MgZn3Se4 [P-43m] was studied in DFT (r2SCAN), where its bulk modulus K equals 61 GPa.
Sr2P2Se6 [P21/c] was studied in DFT (r2SCAN), where its bulk modulus K equals 30 GPa.
wurtzite beryllium selenide was studied in DFT (r2SCAN), where its bulk modulus K equals 79 GPa. In experiments on BeSe (zincblende, F-43m), the bulk modulus is 92 GPa.
Within r2SCAN+rVV10, InHo<sub>2</sub>Te [Cmcm] is found to have a bulk modulus K of 69 GPa.